Simulation summary

| Formula | Space group | Case | Functional | Remark | ¹⁹⁹Hg isotropic hyperfine coupling constant A_iso [MHz] | Anisotropic ¹⁹⁹Hg hyperfine constant b (A∥ = a + 2b) [MHz] |
|---|---|---|---|---|---|---|
| diamond-cubic germanium | Fd-3m | substitutional mercury impurity, at the measured lattice, charge 0, spin 1, about C3v symmetry, nucleus: Hg with 4 Ge at 2.50 to 2.57 Å, part of the defect and with the most spin | DD-PBE0 on HSE06 geometries | the ground state is unsure; probably depends on the cell's size; sensitive to the k-mesh; rough, as it's sensitive to the k-mesh; the isotropic part lacks core polarization | -185 | -45.5 |